DFT results

Ni7RhPd2 in C2 / hybrid DFT (HSE06) / mean atomic volume: 13 Å^3/atom